## vapor-phase SiCl₂(NiPr₂) splitting into neutral SiCl₂ and NiPr₂ fragments
r2SCAN-D4//ωB97X-D3(BJ) results
remark: not checked against measurements
bond strength (BDE, 0 K): 2.22 eV

## the reaction MoO(CH2CHCH2)* → MoO* + CH2CHCH2* on Mo(110)
r2SCAN+rVV10//rev-vdW-DF2 results
remark: the same calculation in rev-vdW-DF2 missed its lab check; no saddle, as the path falls straight to the products
ΔE_max of the proposed path vs. adsorbed reactant: 1.26 eV

## cyclo[C(CH)CHCHCHCH]* + * → cyclo[C(C)CHCHCHCH]* + H* over Rh(211)
optB88-vdW//rev-vdW-DF2 results
remark: not checked against measurements
reaction energy relative to isolated adsorbed species, without coadsorbate interactions: -0.39 eV

## the reaction CH3N(C)CH* → CH3NC* + CH* on Ni(111)
rev-vdW-DF2 results
remark: this method missed its lab check
ETS − EIS, with the adsorbed reactant as initial state: 0.42 eV

## gas-phase dissociative electron attachment e⁻ + Sn(SiMe3)Cl3 → Sn(SiMe3)Cl2 + Cl⁻
PBE0-D3(BJ)//ωB97X-D3(BJ) results
remark: not checked against measurements
thermochemical onset at 0 K: 0.15 eV

## gas-phase dissociation IrCp(SMe2) → Ir(SMe2) + Cp
B2GP-PLYP-D3(BJ)//ωB97X-D3(BJ) results
remark: not checked against measurements; a ground state's spin is unsure
bond strength (BDE, 0 K): 3.75 eV

## non-crystalline In–Ga–Zn oxide with [In]:[Ga]:[Zn] = 2:2:1, Ga atom (bonded to 5 O; 3.84 Å from the defect) at interstitial H (charge -1; as H on metal; nearest metals Ga at 1.8 Å, Zn at 1.9 Å, In at 2.0 Å, Ga at 3.3 Å and Zn at 3.7 Å)
r2SCAN results
remark: such values missed their lab check; a learned potential made the glass; usually not the lowest form at this charge
C_Q(⁷¹Ga): -16.5 MHz
asymmetry parameter of the nuclear quadrupole interaction: 0.81

## amorphous Ru₅₀Ta₅₀ with one Ta atom replaced by Ag, site average
r2SCAN results
remark: not checked against measurements; a learned potential made the glass; only 2 sites gave a value; sites were chosen for an easy hop of the host's atom
E_bind to an adjacent Ta vacancy (> 0 for attraction): 0.08 eV
vacancy-mediated migration barrier into an adjacent Ta vacancy: 0.65 eV

## bare cubic TaN(100), distorted, F atom (in C4F2; bonded to C; one of 2 alike) of reacted hexafluorobutadiene (split into C4F2 (on N and Ta) and 4 × F (on Ta)), coverage 0.65 per nm²
r2SCAN+rVV10 results
remark: the thin slab distorts; the surface is metastable, as it has a lower form; other products may be lower
F-C bond distance: 1.34 Å
perpendicular height above the outermost heavy atom of the adsorbate-free substrate: 3.0 Å

## HCOOH adsorbed on TiN(111), with a full layer of O in the places of the next N, and H on one O in three, coverage 1.08 per nm², intact
r2SCAN+rVV10 results
remark: an idealized termination
distortion energy of the surface on adsorption: 0.11 eV
distortion energy of the adsorbate, E_dist,ads: 0.12 eV
interaction term of the adsorption energy, with adsorbate and surface in their deformed geometries: -1.17 eV
nonlocal dispersion component of E_ads: -0.18 eV
change in zero-point energy upon adsorption: 0.03 eV
ω_max of the adsorbate (harmonic): 3026 cm^-1

## polar dissociation of an isolated SnOBr₂ molecule by electron impact to isomerized SnOBr⁺ and Br⁻
r2SCAN-D4//ωB97X-D3(BJ) results
remark: not checked against measurements
thermochemical onset at 0 K: 7.55 eV

## neutral O atom interacting with a neutral Sb atom in vacuum, lab energies for Sb on stationary O, classical scattering off the repulsive wall of the lowest electronic state found
scalar-relativistic r2SCAN results
remark: not checked against measurements
nuclear stopping cross section per target atom at a projectile energy of 861 eV: 554 eV Å²
nuclear stopping cross section per target atom at a projectile energy of 2583 eV: 977 eV Å²
nuclear stopping cross section per target atom at a projectile energy of 8610 eV: 1600 eV Å²
nuclear stopping cross section per target atom at a projectile energy of 25831 eV: 2180 eV Å²

## alpha-Al₂O₃, yttrium-on-aluminum substitution, charge +1, spin 1/2, about C1 symmetry, nucleus: Al with 5 O at 1.79 to 2.00 Å, 2.34 Å from the atom with the most spin
PBEsol on HSE06 geometries results
remark: the isotropic part lacks core polarization
²⁷Al Fermi contact coupling A_iso: -9.05 MHz
b(²⁷Al) = (A∥ − A_iso)/2: 0.55 MHz

## SiO2 on Si0.75Ge0.25(110) strained to Si, Si dangling bond (backed by three Si, a centre of the Pb family) near the interface, 0.7 Å into the Si0.75Ge0.25 from interface 2, total charge +1, reaction: Si-H + H on an anion → bare Si + H2
r2SCAN + transition-state theory with a kT/h prefactor results
remark: one path at one site in one model; the H2 is bound to the site; the same calculation in HSE06 missed its lab check
log10(k_forward [s⁻¹]), ZPE included, at 125 °C: 8.9
log10(k_forward [s⁻¹]), ZPE included, at 400 °C: 10.8

## TiSi₂ in Fddd, #70, molybdenum-on-silicon substitution, a < b < c axis setting
r2SCAN results
ΔV_rel, 192-site supercell: 5.6 Å^3
minimum interatomic distance between the defect atom and Ti: 2.57 Å
Mo defect-atom offset from the site center, Δr: 0.26 Å
Bader charge on the Mo point-defect atom: -0.15 e

## gas-phase reaction W(OtBu)6 → W(OH)(OtBu)5 + Me2C=CH2
transition-state theory on PBE0-D3(BJ)//ωB97M-V results
remark: not checked against measurements
log10 of the high-pressure-limit unimolecular rate constant k∞ in s⁻¹ at 200 °C: -7.7
log10 of the high-pressure-limit unimolecular rate constant k∞ in s⁻¹ at 300 °C: -4.0
log10 of the high-pressure-limit unimolecular rate constant k∞ in s⁻¹ at 400 °C: -1.4